First-principles data

Formula	Symmetry	Case	Functional	Remark	Energy of formation [eV]
Ti4Nb3N7	C2/m	neutral N vacancy (site 4 of 4), 42-atom cell, from the pure elements	r²SCAN	-	2.6
Y2Sc3GaN6	C2/m	neutral O interstitial, 36-atom cell, from the pure elements	MS0	doubtful: it includes the strain energy of another functional's geometry	-0.7
TaSnS₂Se₂	P3̄m1, trigonal	neutral Sn-on-Ta antisite defect, pure-element reservoirs, 24-atom supercell	optB88-vdW	doubtful: it includes the strain energy of another functional's geometry	2.2
Pb₇S₅Se₂	R3̄m, rhombohedral	neutral S vacancy defect (site 3 of 3), pure-element reservoirs, 42-atom supercell	GGA-PBEsol	-	2.1
Ba₄Ni	Fdd2, orthorhombic	neutral Ba vacancy defect (13-fold site), 30-site supercell, μ_Ni at the Ni-rich limit	GGA-PBEsol	-	1.4
manganese hexafluorotitanate (MnTiF₆)	R3̄, rhombohedral	neutral F vacancy defect, pure-element reservoirs, 32-atom supercell	r2SCAN+rVV10	doubtful: it includes the strain energy of another functional's geometry	5.5
MgTi₂C	R3̄m, rhombohedral	neutral Mg vacancy defect, pure-element reservoirs, 28-atom supercell	r2SCAN+D3(BJ)	-	1.9
Zr₄NbC₅	R3̄m, rhombohedral	neutral Zr vacancy defect (site 1 of 2), pure-element reservoirs, 30-atom supercell	SG4	doubtful: it includes the strain energy of another functional's geometry	8.8
ScTiIrNi	F4̄3m, cubic	neutral Sc vacancy defect, pure-element reservoirs, 32-atom supercell	r²SCAN	doubtful: the cell may not be fully relaxed	2.9
LaPd₂Al₃	P6/mmm, hexagonal	neutral Al vacancy defect, pure-element reservoirs, 36-atom supercell	MACE-MPA-0 (machine-learned potential)	-	1.7
IrPt2Al3	I4/mmm	neutral Ir-on-Pt antisite (next to 8 Al and 4 Ir), 24-atom cell, from the pure elements	HSE	doubtful: it includes the strain energy of another functional's geometry	0.0
SrRuGe3	P63/mmc	neutral Ge vacancy, 30-atom cell, from the pure elements	optB88-vdW	doubtful: it includes the strain energy of another functional's geometry	1.3
BeHgZn₂Te₄	I4̄, tetragonal	neutral Cu in an interstitial position, pure-element reservoirs, 32-atom supercell	PET-OMat-S+D3(BJ) (machine-learned potential)	-	1.5
Li2HgHF6	C2/m	neutral Li interstitial, 30-atom cell, from the pure elements	PET-MAD-S 1.6 (machine-learned potential)	-	-4.9
MgRhIn₂	Cmcm, orthorhombic	neutral In vacancy defect, pure-element reservoirs, 24-atom supercell	BEEF-vdW	doubtful: it includes the strain energy of another functional's geometry	0.7
In₇GaSe₆S₂	P3m1, trigonal	neutral Ga-on-In antisite defect (site 7 of 7), pure-element reservoirs, 48-atom supercell	r2SCAN+D3(BJ)	-	0.0
La2AlSi	Amm2	neutral Al interstitial, 48-atom cell, from the pure elements	HSE	doubtful: it includes the strain energy of another functional's geometry	2.1
Mg₂Hf₂Ti	I4/mmm, tetragonal	neutral Hf vacancy defect, pure-element reservoirs, 25-atom supercell	GGA-PBEsol	-	2.2
SrCa₃Zn	Cm, monoclinic	neutral Zn-on-Sr antisite defect (12-fold site), pure-element reservoirs, 30-atom supercell	GGA-PBEsol	-	0.6
Mg₅Zn₄Al₄	P1̄, triclinic	neutral Mg vacancy defect (4-fold site), pure-element reservoirs, 26-atom supercell	SOGGA	doubtful: it includes the strain energy of another functional's geometry	1.1
Nb₄GaS₈	F4̄3m, cubic	neutral S vacancy defect (4-fold site), pure-element reservoirs, 26-atom supercell	GGA-PBEsol	-	3.0
WMo₃Cu₂Al₁₀	Cmmm, orthorhombic	neutral Al vacancy defect (next to 6 Al, 2 Cu, 3 Mo and 1 W), pure-element reservoirs, 32-atom supercell	HSE	doubtful: it includes the strain energy of another functional's geometry	3.6
MoRu₂Ni	P4/mmm, tetragonal	neutral Ni vacancy defect, pure-element reservoirs, 32-atom supercell	mBEEF	doubtful: it includes the strain energy of another functional's geometry	3.0
Mg₂Ga₃AlO₈	R3m, rhombohedral	neutral Mg-on-Ga antisite defect, pure-element reservoirs, 28-atom supercell	GGA-PBEsol	-	0.7